Calculated properties

HfSn₂GeO₈ [P4̄m2], substitutional nitrogen on the oxygen site (N_{O}) (next to 1 Hf and 2 Sn), 1 in 16 by r²SCAN -> total spin magnetic moment of the cell 0.999 Bohr magnetons, highest spin magnetic moment among all atomic sites 0.597 Bohr magnetons
SiO₂ (silicon dioxide) [P1], substitutional niobium on the silicon site (Nb_{Si}) (site 2 of 4), 12.5% Nb by DFT-LDA -> total spin magnetic moment of the cell 1 Bohr magnetons
ScVCr2O6 [R3], neutral Sc-on-V antisite, 40-atom cell by r²SCAN -> total spin magnetic moment of the cell 18 Bohr magnetons, highest spin magnetic moment among all atomic sites 2.532 Bohr magnetons
LiNbO3 [Pm], P substituting for O (2-fold site), 1 in 18 by GGA-PBEsol -> total spin magnetic moment of the cell 1 Bohr magnetons, highest spin magnetic moment among all atomic sites 0.300 Bohr magnetons
ordered Mg₀.₅Hg₀.₅Se [P1], substitutional gold on the mercury site (Au_{Hg}) (site 2 of 2), 25% Au by r2SCAN+D4 -> total spin magnetic moment of the cell 1 Bohr magnetons, highest spin magnetic moment among all atomic sites 0.311 Bohr magnetons
Be4CoAl [F-43m], Pd substituting for Co, 1 in 8 by HSE (remark: doubtful) -> total spin magnetic moment of the cell 0.250 Bohr magnetons, highest spin magnetic moment among all atomic sites 0.036 Bohr magnetons
HfMoO₄ [I4₁/amd], substitutional antimony on the molybdenum site (Sb_{Mo}), 1 in 4 by GGA-PBEsol -> total spin magnetic moment of the cell 5 Bohr magnetons, highest spin magnetic moment among all atomic sites 1.315 Bohr magnetons
TaCl₄ (tantalum tetrachloride) [C2/m], neutral chlorine vacancy (V_{Cl}) (site 1 of 3), 40-atom cell by optB88-vdW -> total spin magnetic moment of the cell 0.999 Bohr magnetons, highest spin magnetic moment among all atomic sites 0.234 Bohr magnetons
trigonal selenium, molybdenum substitutional (Mo_{Se}), 3.7% Mo by DFT-LDA (remark: doubtful: the moment doesn't fit the electron count, so bands are partly filled on this k-mesh) -> total spin magnetic moment of the cell 1 Bohr magnetons, highest spin magnetic moment among all atomic sites 0.834 Bohr magnetons
Bi₂Si₃O₉ [P6₃/m], substitutional manganese on the silicon site (Mn_{Si}), 1 in 6 by GGA-PBEsol -> total spin magnetic moment of the cell 3 Bohr magnetons, highest spin magnetic moment among all atomic sites 2.241 Bohr magnetons
La₂Ti₂SiO₉ [C2/m], substitutional cadmium on the titanium site (Cd_{Ti}) (site 1 of 2), 1 in 4 by GGA-PBEsol (remark: doubtful: the moment doesn't fit the electron count, so bands are partly filled on this k-mesh) -> total spin magnetic moment of the cell 1.528 Bohr magnetons, highest spin magnetic moment among all atomic sites 0.202 Bohr magnetons
Ba₃MnSn₂O₉ [P3̄m1], substitutional niobium on the tin site (Nb_{Sn}), 1 in 4 by r²SCAN -> total spin magnetic moment of the cell 7 Bohr magnetons, highest spin magnetic moment among all atomic sites 3.381 Bohr magnetons